Computed values

When As2TeSe2 (amorphous) is measured, the optical gap is 1.0 eV (298 K, photon energy where absorption coefficient is about 8 cm-1, optical transmission). We ran HSE on As2TeSe2 [P1] and found that its computed Eg is 1.4 eV.
We ran r2SCAN+rVV10 on Ba₃W₂O₉ [R3̄c] and found that its density ρ is 7.51 g/cc and its E_coh per atom is 6.49 eV per atom.